First-principles data

## α-AlF3(01-12) at its sixfold site, reaction Al* + 3 F* + 2 NH3(g) → Al vacancy + AlF(NH2)2(g) + 2 HF(g) at a top Al atom (originally bonded to 6 F), 1.92 nm² cell
rev-vdW-DF2//r²SCAN+rVV10 results
remark: r2SCAN+rVV10 missed its lab check on which materials etch
net reaction energy per atom removed: 6.64 eV

## fluorinated monoclinic ZrO2(-111), with 18.0 F per nm², reaction Zr* + 4 F* + Si(CH3)3(OCH3)(g) → Zr vacancy + ZrF3(OCH3)(g) + SiF(CH3)3(g) at a top Zr atom (originally bonded to 6 F; already out on the surface, 6.4 Å from its lattice site), in a rebuilt form of the surface, 1.33 nm² cell
r²SCAN+rVV10 results
remark: this method missed its lab check on which materials etch; the surface has many rebuilt forms, and lower ones may exist; the surface is metastable, as it has a lower form
net reaction energy per atom removed: 2.36 eV

## amorphous-state GaF3, reaction Ga* + 3 F* + NH3(g) → Ga vacancy + GaF3(NH3)(g) at a top Ga atom (originally bonded to 5 F), cell area 1.39 nm²
r²SCAN+rVV10 results
remark: not checked against measurements; one site of one small amorphous model
net reaction energy per atom removed: 1.37 eV

## ZnF2(110) + 1 ZnF2 unit, reaction Zn* + 2 F* + TMEDA(g) → ZnF2(TMEDA)(g) (TMEDA = tetramethylethylenediamine) at the added Zn atom (originally bonded to 5 F), cell area 1.65 nm²
rev-vdW-DF2//r²SCAN+rVV10 results
remark: not checked against measurements
net reaction energy per atom removed: 0.15 eV

## (001) facet of SnF4, reaction Sn* + 4 F* + 4 Zn(C2H5)2(g) → Sn vacancy + Sn(C2H5)4(g) + 4 ZnF(C2H5)(g) at a top Sn atom (originally bonded to 6 F), cell area 1.65 nm²
r²SCAN+rVV10 results
remark: this method missed its lab check on which materials etch
net reaction energy per atom removed: 2.78 eV

## (-111) facet of HfF4, reaction Hf* + 4 F* + 2 C2H6(g) → Hf vacancy + HfF2(C2H5)2(g) + 2 HF(g) at a top Hf atom (originally bonded to 6 F), cell area 1.78 nm²
RPBE//r²SCAN+rVV10 results
remark: r2SCAN+rVV10 missed its lab check on which materials etch
net reaction energy per atom removed: 5.99 eV

## amorphous-state ZrF4, reaction Zr* + 4 F* + 3 SiI4(g) → Zr vacancy + ZrFI3(g) + 3 SiFI3(g) at a top Zr atom (originally bonded to 6 F), cell area 1.39 nm²
RPBE//r²SCAN+rVV10 results
remark: r2SCAN+rVV10 missed its lab check on which materials etch; one site of one small amorphous model
net reaction energy per atom removed: 0.95 eV

## fluorinated (110) surface of rutile SnO2 bearing 9.3 F atoms per nm², reaction Sn* + 4 F* + 2 PEt3(g) → Sn vacancy + SnF4(PEt3)2(g) at a top Sn atom (originally bonded to 5 O and 1 F), cell area 1.29 nm²
r²SCAN+rVV10 results
remark: not checked against measurements; sensitive to the slab's thickness
net reaction energy per atom removed: 2.90 eV

## bulk solid FeF3 [R-3c], etch reaction FeF3(s) + CH4(g) → FeF2(CH3)(g) + HF(g)
ωB97M-V//r²SCAN+rVV10 results
remark: only r2SCAN+rVV10 has a lab check's verdict
net reaction energy per atom removed: 4.07 eV

## ScF3 (100) facet at its site of sixfold coordination, reaction Sc* + 3 F* + H(Me2amd)(g) → Sc vacancy + ScF2(Me2amd)(g) + HF(g) (Me2amd = N,N'-dimethylacetamidinate) at a top Sc atom (originally bonded to 6 F), cell area 1.62 nm²
rev-vdW-DF2//r²SCAN+rVV10 results
remark: r2SCAN+rVV10 missed its lab check on which materials etch; includes a rearrangement of the surface; the vacancy's form may be peculiar to r2SCAN+rVV10
net reaction energy per atom removed: 4.28 eV